Formula	Symmetry	System	Functional	Result
face-centered cubic Tl	-	-	WC	electronic density of states near the Fermi level (within about 0.2 eV) 0.545 states/eV per atom; average electron speed at the Fermi level 11.54 10⁵ m/s
SnZrWSe<sub>6</sub>	P3m1, #156	6 GPa	LDA	electronic density of states near the Fermi level (within about 0.2 eV) 0.255 states/eV per atom
GaAl3As4	P2/m	-	r2SCAN	electronic density of states near the Fermi level (within about 0.2 eV) 0.261 states/eV per atom
SiSn	Fm-3m, #225	-	PBE	electronic density of states near the Fermi level (within about 0.2 eV) 0.546 states/eV per atom; average electron speed at the Fermi level 12.74 10⁵ m/s
FeCoNi	Imm2, #44	-	BLYP	electronic density of states near the Fermi level (within about 0.2 eV) 1.165 states/eV per atom; average electron speed at the Fermi level 2.402 10⁵ m/s; spin polarisation near the Fermi level -74.26 %; maximum spin magnetic moment on a single atom 2.634 μB
Nb<sub>2</sub>CP	Pmc2<sub>1</sub>, #26	4.5 GPa	r2SCAN+rVV10	electronic density of states near the Fermi level (within about 0.2 eV) 0.510 states/eV per atom
TaWMoN<sub>3</sub>	P3m1, #156	-	PBE	electronic density of states near the Fermi level (within about 0.2 eV) 0.500 states/eV per atom
Bi	Im-3m	-	LDA	electronic density of states near the Fermi level (within about 0.2 eV) 0.632 states/eV per atom; average electron speed at the Fermi level 13.86 10⁵ m/s
NbW<sub>3</sub>	Cmmm, #65	ε<sub>biax</sub> = +3% in the (001) plane	revTPSS	electronic density of states near the Fermi level (within about 0.2 eV) 0.422 states/eV per atom
NbMoIrAg	Pmm2, #25	using the WMoIrAg cell parameters	LDA	electronic density of states near the Fermi level (within about 0.2 eV) 0.733 states/eV per atom; average electron speed at the Fermi level 3.870 10⁵ m/s
B2 TiCu	-	-	LDA	electronic density of states near the Fermi level (within about 0.2 eV) 1.397 states/eV per atom; average electron speed at the Fermi level 2.347 10⁵ m/s; spin polarisation near the Fermi level 1.31 %; maximum spin magnetic moment on a single atom 0.325 μB
Bi<sub>2</sub>MnFeO<sub>6</sub>	R3, #146	-	PBEsol	electronic density of states near the Fermi level (within about 0.2 eV) 0.386 states/eV per atom; spin polarisation near the Fermi level -100 %; maximum spin magnetic moment on a single atom 3.481 μB